DFT results

formula & space group & system & method & result \\
\hline
HfZrGe$_2$O$_8$ & I$\bar{4}$m2, #119 & (100) biaxial strain, ε = +0.8% & PET-MAD-S 1.6 (machine-learned potential) & E(ε) − E(0) 2.279 meV atom⁻¹; half-trace of the in-plane stress tensor (compression negative) 3.830 GPa \\
TaW$_3$ & Immm, #71 & (001) biaxial strain, ε = -1% & PET-OMAD-S (machine-learned potential) & E(ε) − E(0) 4.239 meV atom⁻¹; half-trace of the in-plane stress tensor (compression negative) -4.266 GPa \\
Y$_2$CN$_2$O$_2$ & P$\bar{3}$m1, #164 & (0001)-plane biaxial strain: +3%, cell clamped out of plane & PBEsol & E(ε) − E(0) 19.38 meV atom⁻¹; half-trace of the in-plane stress tensor (compression negative) 7.293 GPa \\
CdZn$_3$Se$_2$Te$_2$ & Pm, #6 & (010)-plane biaxial strain: -3.6%, cell clamped out of plane & PET-MAD-S 1.6 (machine-learned potential) & E(ε) − E(0) 28.03 meV atom⁻¹; half-trace of the in-plane stress tensor (compression negative) -4.950 GPa \\
TiSi2C3 & P3m1 & +1% biaxial strain in the (10-10) plane, other dimensions held & PET-OMAD-S+D3(BJ) (machine-learned potential) & E(ε) − E(0) 3.429 meV atom⁻¹; half-trace of the in-plane stress tensor (compression negative) 4.811 GPa \\
Cd5STe4 & I-4 & +2.25% shear strain between [001] and [110] & AM05 & E(ε) − E(0) 1.027 meV atom⁻¹; shearing stress (τ) 0.454 GPa \\
ordered Cd$_{0.2}$Zn$_{0.8}$Se & R3m, #160 & (0001) biaxial strain, ε = -1.5% & r2SCAN & E(ε) − E(0) 4.056 meV atom⁻¹; half-trace of the in-plane stress tensor (compression negative) -1.850 GPa \\
epsilon-InSe & - & uniaxial strain ∥ [11$\bar{2}$0]: +1% & r²SCAN+rVV10 & E(ε) − E(0) 0.539 meV atom⁻¹; longitudinal stress in uniaxial tension (+) or compression (−) 0.585 GPa \\
Ga2AsSb & P3m1 & -1.2% uniaxial strain along [11-20] & PBEsol & E(ε) − E(0) 0.935 meV atom⁻¹; longitudinal stress in uniaxial tension (+) or compression (−) -1.063 GPa \\
4H-SiC & - & (0001)-plane biaxial strain: -3.6%, cell clamped out of plane & PBEsol+D3(BJ) & E(ε) − E(0) 58.45 meV atom⁻¹; half-trace of the in-plane stress tensor (compression negative) -26.48 GPa \\
Cd$_2$Zn$_2$S$_3$Se & Cmm2, #35 & uniaxial strain ∥ [010]: +1.2% & r2SCAN & E(ε) − E(0) 0.680 meV atom⁻¹; longitudinal stress in uniaxial tension (+) or compression (−) 0.782 GPa \\
GeSiC2 & P-4m2 & -1.2% biaxial strain in the (001) plane & r²SCAN+D3(BJ) & E(ε) − E(0) 4.432 meV atom⁻¹; half-trace of the in-plane stress tensor (compression negative) -5.396 GPa \\